First-principles data

formula & space group & case & functional & remark & result \\
\hline
Cr4SnS8 (chromium tin sulfide) & F-43m, No. 216 & (001) surface plane, 15.0 Å slab & HSE06 & doubtful & electron affinity 5.65 eV \\
CoB & Cmcm & - & WC & - & density of states within about 0.4 eV of the Fermi level 0.458 states/eV per atom \\
ordered Ga0.125Al0.875P & P3m1, No. 156 & neutral V(P) center (site 4 of 8), 64-atom simulation cell, with respect to the elemental phases & N12 & doubtful: it includes the strain energy of another functional's geometry & defect formation energy 4.44 eV \\
Sc3GaO (scandium gallium oxide) & Cmcm, No. 63 & (110) surface plane, 12.7 Å slab & GAM & doubtful: it includes the strain energy of another functional's geometry & surface energy 1.62 J/m2 \\
Pt2S3 & R-3m & neutral Pt vacancy (3-fold site), 40-atom cell & rMS-RPBEl & - & density of states within about 0.4 eV of the Fermi level 0.232 states/eV per atom \\
Hf2Pt2AlSb (hafnium platinum aluminum antimonide) & I-42d, No. 122 & (110) surface plane, 6.6 Å slab & HLE16 & - & calculated band gap 0.00 eV \\
Pd3Ni & I4/mmm & (100) surface, 3.8 Å film & PBEsol+SOC & - & calculated band gap 0.00 eV \\
ScZr2Au6 & C2/m & - & r2SCAN+SOC & - & density of states within about 0.4 eV of the Fermi level 0.401 states/eV per atom \\